First-principles data

r²SCAN run on InAg16Y15Se32 (1-10) surface (P1, no. 1) (remark: perhaps lowered by a distortion) finished: γ_surf = 0.55 J m⁻²
r2SCAN+rVV10 run on RuLaGe (001) surface (P4/nmm, no. 129) finished: γ_surf = 0.59 J m⁻²
GGA-PBEsol run on Th3P4-type La3Te4 (211) surface finished: γ_surf = 0.59 J m⁻²
r²SCAN run on ThFeCo4 (P-6m2), (30-31) surface finished: γ_surf = 1.97 J m⁻²
r²SCAN run on TiCd7Hg8O16 (130) surface (C2/m, no. 12) finished: γ_surf = 0.55 J m⁻²
r2SCAN+rVV10 run on rock-salt indium antimonide (110) surface (Fm-3m, no. 225) finished: γ_surf = 0.65 J m⁻²
r²SCAN run on AgAuAl2O4 (P-6m2), (20-21) surface (remark: may be polar) finished: γ_surf = 1.23 J m⁻²
vdW-DF3-opt2 run on HfTe5 (Cmcm), (010) surface finished: γ_surf = 0.15 J m⁻²
r²SCAN run on YGe3 (131) surface (Cmcm, no. 63) finished: γ_surf = 0.91 J m⁻²
r²SCAN run on GaOF (Cmmm), (010) surface finished: γ_surf = 0.30 J m⁻²
r2SCAN+rVV10 run on SbAsSe3 (201) surface (Pnma, no. 62) finished: γ_surf = 0.27 J m⁻²
r2SCAN+rVV10 run on spinel magnesium scandium selenide (111) surface finished: γ_surf = 0.83 J m⁻²